With PET-MAD-S 1.6 (machine-learned potential), we obtain for TaMo in Cmmm, no. 65 (strained +2.4% in shear between [100] and [010]) (remark: without LO-TO splitting) an ω_max(Γ) of 186 cm-1.

With MACE-MPA-0 (machine-learned potential), we obtain for fluorite TiO2 in Fm-3m (remark: without LO-TO splitting) an ω_max(Γ) of 551 cm-1. In the lab, TiO2 (rutile, P42/mnm) shows a highest zone-centre phonon of 826 cm⁻¹ (single crystal, B2g mode).

With PET-MAD-S 1.6 (machine-learned potential), we obtain for RbLaAl2Ge2 in Pmm2, no. 25 (remark: without LO-TO splitting) an ω_max(Γ) of 376 cm-1.

Calculations on NbZr2CN2 in Immm, no. 71 with PET-OMat-S (machine-learned potential) (remark: without LO-TO splitting) yield an ω_max(Γ) of 604 cm-1.